compound & symmetry & case & functional & remark & equilibrium activation energy of diffusion by vacancies, from its most stable site [eV] \\
\hline
W & Pm$\bar{3}$n & Rh impurity & RPBE on r2SCAN geometries & the same calculation in r2SCAN missed its lab check on differences between solutes & 6.33 \\